Ca2Pd6Si (space group R-3m), germanium at the silicon position, 1 in every 4 substituted | r2SCAN | a 5.786 Å | lattice constant c 16.38 Å | average of the 6 shortest interatomic distances from the doping site 2.408 Å | lattice volume change on a per-atom basis 0.665 %
Ti4TaAl5 (space group P4/mmm), gallium at the aluminum position (site 2 of 3), 1 in every 20 substituted | PET-OMAD-S (machine-learned potential) | substitutional energy -0.08 eV
TaNbWSi6 (space group Fmm2) | BEEF-vdW (remark: doubtful: it includes the strain energy of another functional's geometry) | E_form -0.38 eV per atom
TaPtNiCu (space group I-4m2), (100) surface plane, d_slab = 7.5 Å | SevenNet-0 (machine-learned potential) | surface energy γ 1.56 J m-2
MgCd3Se3Te (space group P3m1), chlorine at the selenium position (site 3 of 3), 1 in every 12 substituted | GAM | substitutional energy 0.01 eV
CaSn2Se3 (space group C2/m) | OFR2 (remark: doubtful: it includes the strain energy of another functional's geometry) | E_form -0.97 eV per atom
Ge2Si (space group P21), neutral Ge vacancy (site 4 of 4), 24-atom cell, Si-rich | PET-OMat-S (machine-learned potential) | energy of formation 2.23 eV
Sc5IrIn4 (space group P4/mmm), (110) surface, 4.5 Å film | r2SCAN (remark: doubtful) | DOS near EF (about ±0.2 eV) 0.560 states/eV per atom
YIrBi (space group P-62m), (10-10) surface plane, d_slab = 13.1 Å | r2SCAN+SOC | DOS near EF (about ±0.2 eV) 0.487 states/eV per atom
RuCoSi2 (space group P21), (001) surface, 9.2 Å film | r2SCAN (remark: doubtful: it includes the strain energy of another functional's geometry) | surface energy γ 2.12 J m-2
MgCdHg4Zn2Te8 (space group Cm) | PET-MAD-S 1.6 (machine-learned potential) | bulk modulus B 40 GPa
WSeTe (space group C2/m), nanosheet, layer count 1 | rev-vdW-DF2 | theoretical band gap Eg 0.00 eV
Zr2Rh3Si (space group R-3m) | PBEsol | DOS near EF (about ±0.4 eV) 0.706 states/eV per atom
In2S2Se, antimony at the selenium position in a sheet, 11.1% Sb-doped | HISS (remark: doubtful) | total magnetic moment per cell 1 μB
AcIrCoO6 (space group P312), neutral Ac interstitial, 27-atom cell, from the pure elements | r2SCAN (remark: doubtful: it includes the strain energy of another functional's geometry) | energy of formation -3.56 eV
ZrSnS4 (space group Pmn21) | r2SCAN+rVV10 | electron effective mass 0.50 m_e
Y5Ni2As (space group Fmmm), neutral missing nickel atom, 32 atoms/cell | r2SCAN | DOS near EF (about ±0.4 eV) 0.833 states/eV per atom
TaWS2Se2 (space group R3m), neutral W vacancy, 24-atom cell | r2SCAN | DOS near EF (about ±0.4 eV) 0.593 states/eV per atom
Cd2Hg2Zn4Se7S (space group Pm) | r2SCAN (remark: doubtful: it includes the strain energy of another functional's geometry) | enthalpy of mixing ΔH_mix from the R3m end members CdHgZn2S4 and CdHgZn2Se4 -4.758 meV/atom
Ta8Ag (space group C2/m) | r2SCAN | theoretical band gap Eg 0.00 eV
Mg2Zn3S4O (space group C2) | HSE06 | bulk modulus B 78 GPa
TiTa2Ge6, (001) film, about 14 Å thick ({0001} on the underlying hexagonal axes), with Mo for the outermost Ta | HSE06 | E_vac − EF 4.50 eV
CdHg5SeTe5 (space group P1), iodine at the tellurium position (site 1 of 5), 1 in every 10 substituted | OFR2 (remark: doubtful: it includes the strain energy of another functional's geometry) | substitutional energy -0.11 eV
GeSi7C7Sn (space group Cm), neutral antisite tin on the silicon sublattice (site 2 of 7), 48-atom supercell, referenced to the pure elements | HSE06 (remark: doubtful: it includes the strain energy of another functional's geometry) | energy of formation 2.70 eV
Pd2Au2Al (space group I4/mmm), (001) surface plane, d_slab = 9.0 Å | HSE06 (remark: doubtful: it includes the strain energy of another functional's geometry) | surface energy γ 0.91 J m-2
MgSeO4 (space group I-4) | HSE06 | electron effective mass 0.63 m_e
BaNi3P2 (space group C2/m) | r2SCAN+rVV10 | E_form -0.75 eV per atom
AlSnS2 (space group R-3m), neutral antisite aluminum on the tin sublattice, 28 atoms/cell | r2SCAN+SOC | DOS near EF (about ±0.4 eV) 0.146 states/eV per atom
lanthanum niobate (LaNbO4) (space group P2/c), neutral copper interstitial, 24 atoms/cell | PBEsol | displacement d_max of the most displaced host atom 0.266 Å
ZnGaBi (space group F-43m) | SevenNet-0 (machine-learned potential) | C11 52.48 GPa | C12 40.59 GPa | C44 -1.99 GPa
WMo3S6Te2 (space group Pm) | TPSS | theoretical largest energy gap near the Fermi level 0.816 eV | theoretical electronic gap between occupied and empty levels 0.816 eV
Sr2SeBr2 (space group R-3m), sheet, 2 layers | r2SCAN+D3(BJ) | ionization potential 7.02 eV